DFT results

Calculations on the (01-12) BrCl3In3 surface (R3c, #161) with r2SCAN+rVV10 (remark: perhaps lowered by a distortion) yield a surface formation energy of 0.08 J m-2.

With r²SCAN, we obtain for the (10-16) B12MoNb5 surface (P6/mmm, #191) a surface formation energy of 1.69 J m-2.

With r²SCAN, we obtain for the (10-11) rubidium dimolybdate surface (P-3m1, #164) (remark: perhaps lowered by a distortion) a surface formation energy of 0.19 J m-2.

Calculations on the (111) surface of Na7Ca2Pd (P4/nmm) with r²SCAN yield a surface formation energy of 0.34 J m-2.

With r²SCAN, we obtain for the (0001) surface of Sr2N (R-3m) a surface formation energy of 0.40 J m-2.

With r²SCAN, we obtain for the (100) surface of NaPb2ReO6 (Pa-3) a surface formation energy of 0.29 J m-2.

Calculations on the (112) surface of Cs2TeSe2 (Cmc21) with r2SCAN+rVV10 yield a surface formation energy of 0.30 J m-2.

With r²SCAN, we obtain for the (311) F6PbRa surface (Cmme, #67) a surface formation energy of 0.42 J m-2.